{"compound": "VN", "space_group": "#225", "system": "pure shear stress on the (001) plane in the [110] direction", "method": "DFT (r2SCAN)", "remark": "in r2SCAN the structure is unstable, or nearly so, even before it's strained; run without spin, though a magnetic state lies lower at the highest stress", "change in volume when sheared to 40.2% strain [%]": 2.0, "change in volume when sheared to 42% strain [%]": 6.6}
{"compound": "WC", "space_group": "#187", "system": "WC-type phase, hydrostatically compressed to 8 GPa, then stretched along [0001], other stresses kept at their preload values, stress and strain measured from the preloaded state", "method": "DFT (r2SCAN)", "dilatation at 1% applied strain in tension [%]": 0.6, "dilatation at 2.5% applied strain in tension [%]": 1.6, "dilatation at 5% applied strain in tension [%]": 3.2, "dilatation at 7.5% applied strain in tension [%]": 4.9, "dilatation at 10% applied strain in tension [%]": 6.5, "dilatation at 12.5% applied strain in tension [%]": 8.2}
{"compound": "InP", "space_group": "#216", "system": "ordered alloy formed by replacing 1 out of every 8 In atoms with Be, In₇BeP₈ (F4̄3m), uncharged cell, stretched in the [111] direction with all other strains free to relax", "method": "DFT (r2SCAN)", "dilatation at 12.5% applied strain in tension [%]": 7.3, "dilatation at 15% applied strain in tension [%]": 9.2, "dilatation at 17.5% applied strain in tension [%]": 11.3, "dilatation at 18.9% applied strain in tension [%]": 12.6, "dilatation at 19.5% applied strain in tension [%]": 13.3, "dilatation at 20% applied strain in tension [%]": 13.8}
{"compound": "ZrN", "space_group": "#225", "system": "shear plane (110), shear direction [11̄0], isotropic tension held at 2 GPa, remaining stresses relaxed, with the hydrostatically expanded crystal as the stress and strain reference", "method": "DFT (r2SCAN)", "remark": "past the first instability in r2SCAN", "change in volume when sheared to 14% strain [%]": 3.1, "change in volume when sheared to 17.5% strain [%]": 4.7, "change in volume when sheared to 21% strain [%]": 6.6, "change in volume when sheared to 24.5% strain [%]": 8.6}
{"compound": "ZrC", "space_group": "#225", "system": "tensile axis ∥ [111], all other σij = 0", "method": "DFT (r2SCAN)", "dilatation at 1% applied strain in tension [%]": 0.6, "dilatation at 2.5% applied strain in tension [%]": 1.5, "dilatation at 5% applied strain in tension [%]": 3.1, "dilatation at 7.5% applied strain in tension [%]": 4.8, "dilatation at 10% applied strain in tension [%]": 6.5, "dilatation at 12.5% applied strain in tension [%]": 8.3}
{"compound": "GaSb", "space_group": "F-43m", "system": "in biaxial tension in (111), equal strains in the plane, free along its normal", "method": "DFT (r2SCAN)", "volume strain εV at 24% in-plane biaxial strain [%]": 40.7, "volume strain εV at 26% in-plane biaxial strain [%]": 44.3}
{"compound": "InAs", "space_group": "F-43m", "system": "in shear on (111) along [-1-12], other stresses relaxed", "method": "DFT (r2SCAN)", "change in volume when sheared to 1.4% strain [%]": 0.0, "change in volume when sheared to 3.5% strain [%]": 0.0, "change in volume when sheared to 7% strain [%]": -0.1, "change in volume when sheared to 10.5% strain [%]": -0.2, "change in volume when sheared to 14% strain [%]": -0.4, "change in volume when sheared to 17.5% strain [%]": -0.5}
{"compound": "Hf", "space_group": "P63/mmc", "system": "in shear on (10-10) along [-12-10], other stresses relaxed", "method": "DFT (r2SCAN)", "change in volume when sheared to 1.4% strain [%]": 0.0, "change in volume when sheared to 3.5% strain [%]": 0.0, "change in volume when sheared to 7% strain [%]": 0.1, "change in volume when sheared to 8.8% strain [%]": 0.1, "change in volume when sheared to 10.5% strain [%]": 0.1, "change in volume when sheared to 11.2% strain [%]": 0.1}
{"compound": "Ru", "space_group": "P63/mmc", "system": "ordered alloy with As on 1 of 16 Ru sites, neutral Ru15As cell of symmetry P-6m2, in tension along [0001], other stresses relaxed", "method": "DFT (r2SCAN)", "remark": "run without spin, though a magnetic state lies lower at the highest stress", "dilatation at 11.1% applied strain in tension [%]": 6.4, "dilatation at 12.5% applied strain in tension [%]": 7.1, "dilatation at 15% applied strain in tension [%]": 8.5}
{"compound": "GaN", "space_group": "#216", "system": "pure shear stress on the (111) plane in the [112̄] direction", "method": "DFT (r2SCAN)", "change in volume when sheared to 1.4% strain [%]": 0.0, "change in volume when sheared to 3.5% strain [%]": 0.0, "change in volume when sheared to 7% strain [%]": -0.2, "change in volume when sheared to 10.5% strain [%]": -0.4, "change in volume when sheared to 14% strain [%]": -0.7, "change in volume when sheared to 17.5% strain [%]": -1.0}
{"compound": "HfC", "space_group": "#225", "system": "pure shear stress on the (001) plane in the [110] direction", "method": "DFT (r2SCAN)", "change in volume when sheared to 21% strain [%]": 0.0, "change in volume when sheared to 24.5% strain [%]": 0.3, "change in volume when sheared to 28% strain [%]": 0.7, "change in volume when sheared to 31.5% strain [%]": 1.3}
{"compound": "NbC", "space_group": "#225", "system": "pure shear stress on the (110) plane in the [11̄0] direction", "method": "DFT (r2SCAN)", "change in volume when sheared to 1.4% strain [%]": 0.0, "change in volume when sheared to 3.5% strain [%]": 0.2, "change in volume when sheared to 7% strain [%]": 0.7}
{"compound": "ZrO₂", "space_group": "#29", "system": "polar orthorhombic, axes b < c < a, uniaxial tension along [100], other stresses relaxed", "method": "DFT (r2SCAN)", "dilatation at 1% applied strain in tension [%]": 0.5, "dilatation at 2.5% applied strain in tension [%]": 1.5, "dilatation at 3.8% applied strain in tension [%]": 2.4, "dilatation at 4.4% applied strain in tension [%]": 2.9, "dilatation at 5% applied strain in tension [%]": 3.6, "dilatation at 5.3% applied strain in tension [%]": 4.0}
{"compound": "Cu₆Sn₅", "space_group": "#15", "system": "η′-phase structure, axes b < c < a, β = 98°, in shear on (110) along [-110], other stresses relaxed", "method": "DFT (r2SCAN)", "change in volume when sheared to 1.4% strain [%]": 0.0, "change in volume when sheared to 3.5% strain [%]": 0.1, "change in volume when sheared to 7% strain [%]": 0.3, "change in volume when sheared to 10.5% strain [%]": 0.5, "change in volume when sheared to 14% strain [%]": 1.0, "change in volume when sheared to 17.5% strain [%]": 1.6}